Computed values

Q: What does HSE06+D3(BJ) give for an O vacancy near the interface of amorphous HfO$_{2}$ on one-layer WS$_{2}$ (within a-HfO$_{2}$, 3.2 Å beyond interface 1, first shell of 3 Hf) (remark: one site in one model; one charge is only metastable; this method missed its lab check)?
A: The energy separation from the monolayer WS$_{2}$ VBM up to the (+1/0) transition level is 2.64 eV, the transition level below conduction band of monolayer WS2 (+1/0) is -0.58 eV, the (+1/0) charge transition level above the a-HfO$_{2}$ VBM is 3.92 eV and the E$_{CBM}$(a-HfO$_{2}$) − ε(+1/0) is 1.63 eV.